[r2SCAN+rVV10//rev-vdW-DF2] reaction Pt(acac)2(g) + 6 HCOOH(g) → Pt(s) + 16 CO(g) + 13 H2(g), acac: acetylacetonate (remark: this method missed its lab check, putting depositions too far uphill): ΔE_rxn (electronic) = 21.86 eV, reaction free energy ΔG(T = 200 °C, pi = 1 bar for each gas) = 3.66 eV, reaction free energy ΔG(T = 300 °C, pi = 1 bar for each gas) = 0.60 eV, reaction free energy ΔG(T = 400 °C, pi = 1 bar for each gas) = -2.48 eV
[HSE06-D3(BJ)//r2SCAN+rVV10] Ge(100)-(2×1):H with one H per dimer atom, etch step (*Ge)2(*GeH)GeH + F2(g) → (*Ge)2(*GeH)GeF + HF(g) (F2 replacing H), in-plane cell area of 1.28 nm² (remark: not checked against measurements; the molecule's second half may instead land elsewhere or escape): ΔE (separated reactants → adsorbed products) = -6.19 eV, desorption energy E_des of the volatile product = 0.16 eV
[DFT-HSE06] c-Si, Se–Al complex (Se_Si–Al_Si), charge 0, spin 1/2, about C3v symmetry, nucleus: Si with 4 Si at 2.36 Å, 3.86 Å from the atom with the most spin, mean of 3 alike (remark: probably depends on the cell's size): site spin magnetisation (Voronoi-cell integration) = 0.009 electrons, integrated s spin density inside the atomic PAW sphere = 0.001 electrons, local p-channel spin population (PAW-sphere projection) = 0.001 electrons
[RPBE//rev-vdW-DF2] reaction Al(EtCp)Cl* → Al(EtCp)* + Cl* on Al/Ru-terminated RuAl(110) (remark: an adsorbate's ring lies on the surface, and has nearly left its metal): transition-state energy relative to the adsorbed reactant = 0.67 eV